Simulation summary

* Hf4ZrS8Te2 [C2/m], ultrathin sheet, 1 monolayer: BEEF-vdW ionisation energy 5.37 eV
* VN [I41md], (110) surface plane, film thickness 5.6 Å: r²SCAN ionisation energy 3.13 eV
* SrNiF4, slab model of the (010) surface, slab thickness of about 7 Å, indexed in the ordered cell, F atoms nearest the surface replaced with Br: r²SCAN ionisation energy 7.24 eV
* Sn2Si5C [Cm], (010) surface plane, film thickness 3.9 Å: r²SCAN ionisation energy 4.82 eV
* ZrS2I2 [P-1], ultrathin sheet, N = 2 layers: HISS ionisation energy 6.95 eV
* AcZnPO [P4/nmm], (100) surface, 18.3 Å film: HISS ionisation energy 4.21 eV
* K2NaNbSe4 [I-42m], (100) surface plane, film thickness 15.9 Å: TASK (remark: doubtful: the cells may differ in a second way, such as a distortion that only some of them made, so their differences needn't come from the stated change) ionisation energy 5.99 eV
* B2PSb [R3m], (11-20) surface plane, film thickness 10.4 Å: HLE16 ionisation energy 5.90 eV
* MgZn2SSe2 [Imm2], (010) surface plane, film thickness 10.0 Å: r²SCAN ionisation energy 6.10 eV
* MgCd2Cl6, neutral Cl vacancy (next to 1 Cd and 2 Mg) in a sheet, 27-atom cell: PBEsol (remark: doubtful) ionisation energy 4.99 eV
* Pb2SnS2Te [P-3m1], (10-10) surface, 11.1 Å film: r²SCAN (remark: doubtful: the cell's symmetry or starting geometry may have kept it from a lower structure) ionisation energy 4.93 eV
* Pt2STe3 [C2/m], ultrathin sheet, 1 monolayer: rVV10 ionisation energy 4.84 eV
* BaMgS2 [Pmmn], (010) surface plane, film thickness 12.5 Å: PBEsol ionisation energy 4.59 eV
* Cs5HBr4 [I4/mmm], (001) surface plane, film thickness 17.6 Å: HSE06 ionisation energy 4.44 eV
* Sr4O3F2 [C2/m], (010) surface, 3.6 Å film: HSE06 ionisation energy 4.10 eV
* CaBi2O6 [P-31m], (11-20) surface plane, film thickness 8.3 Å: SCAN+rVV10 ionisation energy 7.47 eV
* InAl3PAs3 [R3m], (11-20) surface plane, film thickness 10.1 Å: mTASK ionisation energy 5.64 eV
* ScBiO3 [Pnma], (100) surface plane, film thickness 5.8 Å: r²SCAN ionisation energy 5.56 eV
* CaP4 [P21/c], (010) surface, 5.2 Å film: HISS ionisation energy 5.69 eV
* InAl2N3 [Cc], (010) surface, 14.6 Å film: r²SCAN ionisation energy 5.33 eV
* Cu2HfSSe2 [C2/m], (001) surface plane, film thickness 13.3 Å: HISS ionisation energy 5.26 eV
* KCNSe [P21/c], (010) surface plane, film thickness 11.2 Å: r²SCAN+D3(BJ)-ATM ionisation energy 5.68 eV
* PbSnO3 [R-3], (11-20) surface plane, film thickness 5.5 Å: LDA ionisation energy 6.45 eV
* Hf2S3Se [Pm], sheet, 4 layers: HISS+SOC (remark: doubtful) ionisation energy 6.90 eV
* LaTl5Te4 [C2/m], (010) surface, 6.9 Å film: r²SCAN ionisation energy 4.41 eV
* half-Heusler TiRhSb, (110) surface plane, film thickness 8.6 Å: PBEsol ionisation energy 4.32 eV
* PuBr3 [Cmcm], ultrathin sheet, N = 2 layers: LDA+U ionisation energy 7.00 eV
* ZrSnS3Se [Pmn21], ultrathin sheet, N = 2 layers: rMS-RPBEl (remark: doubtful) ionisation energy 6.29 eV
* RhAsS [P213], (001) surface plane, film thickness 5.8 Å: r²SCAN+D3(BJ) ionisation energy 5.16 eV
* BeCdO2 [I-42d], (110) surface plane, film thickness 6.5 Å: HSE06 ionisation energy 6.66 eV
* Tl3SeF [P21/m], (010) surface plane, film thickness 6.3 Å: BEEF-vdW ionisation energy 4.55 eV
* BeAg2SnSe4 [I-4], (100) surface plane, film thickness 8.8 Å: r²SCAN ionisation energy 5.09 eV